Simulation summary

We ran r2SCAN+rVV10 on a CaScSe2(110) slab (P4/mmm) (t_film = 14.0 Å) (remark: doubtful: it includes the strain energy of another functional's geometry) and found that its E_surf is 0.57 J/m2.
We ran PET-OMAD-S (machine-learned potential) on an ordered AlP0.4As0.2Sb0.4(100) slab (Imm2) (t_film = 8.2 Å) and found that its E_surf is 0.72 J/m2.
We ran MS-B86bl on the (110) surface of BaAgInP2 (C2/m) (8.1 Å film) (remark: doubtful: it includes the strain energy of another functional's geometry) and found that its E_surf is 0.45 J/m2.
We ran mBEEF on a SrMgPd2Ga(100) slab (I-4m2) (t_film = 6.3 Å) (remark: doubtful: it includes the strain energy of another functional's geometry) and found that its E_surf is 0.90 J/m2.
When a RuFeRhGa(110) slab (F-43m) (t_film = 6.3 Å) is calculated with WC (remark: doubtful: it includes the strain energy of another functional's geometry), the E_surf is 2.41 J/m2.
When a Ni3Ti-type TiPt3(0001) slab (t_film = 4.5 Å) is calculated with r2SCAN+D3(BJ)-ATM+SOC, the E_surf is 2.12 J/m2.
When a SrAg2GaS4(100) slab (I-42m) (t_film = 6.7 Å) is calculated with MACE-MPA-0 (machine-learned potential), the E_surf is 0.24 J/m2.
We ran PBEsol on a MgHg2Se3(100) slab (Imm2) (t_film = 10.8 Å) and found that its E_surf is 0.29 J/m2.
We ran r2SCAN+SOC on the (010) surface of SrLaGa2 (P21/m) (10.8 Å film) (remark: doubtful: it includes the strain energy of another functional's geometry) and found that its E_surf is 0.89 J/m2.
We ran PBEsol+D3(BJ) on a LiCNS(010) slab (Pnma) (t_film = 7.3 Å) (remark: doubtful: it includes the strain energy of another functional's geometry) and found that its E_surf is 0.42 J/m2.
We ran r2SCAN+SOC on a BaRuIrAs2(100) slab (I-4m2) (t_film = 8.2 Å) (remark: doubtful: it includes the strain energy of another functional's geometry) and found that its E_surf is 1.15 J/m2.
We ran LDA on a FeCo3Pd2(11-20) slab (P3m1) (t_film = 3.9 Å) (remark: doubtful: it includes the strain energy of another functional's geometry) and found that its E_surf is 2.72 J/m2.
When a SrTiO3(010) slab (P21/m) (t_film = 7.7 Å) is calculated with PET-OMat-S (machine-learned potential), the E_surf is 0.69 J/m2.
When a Co3Ni(0001) slab (P63/mmc) (t_film = 7.9 Å) is calculated with LDA (remark: doubtful: it includes the strain energy of another functional's geometry), the E_surf is 3.03 J/m2.
When a SrMg6La5(100) slab (Immm) (t_film = 8.3 Å) is calculated with HSE06 (remark: doubtful: it includes the strain energy of another functional's geometry), the E_surf is 0.75 J/m2.
We ran r2SCAN+D3(BJ) on the (001) surface of MgZnSi2O6 (C2/c) (7.4 Å film) and found that its E_surf is 1.67 J/m2.
When a Ni4ZnAl(100) slab (C2/m) (t_film = 7.6 Å) is calculated with HISS (remark: doubtful: it includes the strain energy of another functional's geometry), the E_surf is 2.13 J/m2.
We ran r2SCAN on a Pt5Pd4(001) slab (Immm) (t_film = 17.5 Å) and found that its E_surf is 1.95 J/m2.
When a rock-salt SrPo(001) slab (t_film = 16.9 Å) is calculated with r2SCAN+SOC, the E_surf is 0.31 J/m2.
We ran HSE06 on a Ta2NbSiC4(11-20) slab (P3m1) (t_film = 4.9 Å) (remark: doubtful: it includes the strain energy of another functional's geometry) and found that its E_surf is 1.92 J/m2.
When a La5As4S(110) slab (I4/mmm) (t_film = 6.1 Å) is calculated with r2SCAN+D4, the E_surf is 0.73 J/m2.
When an ordered CdS0.6Se0.2Te0.2(100) slab (Imm2) (t_film = 4.3 Å) is calculated with HSE06, the E_surf is 0.26 J/m2.
When an IrAg2Zn8(001) slab (Immm) (t_film = 5.7 Å) is calculated with PBEsol, the E_surf is 1.09 J/m2.
When an ordered Ga0.2Al0.8As0.2Sb0.8(100) slab (Imm2) (t_film = 8.6 Å) is calculated with HSE06, the E_surf is 0.61 J/m2.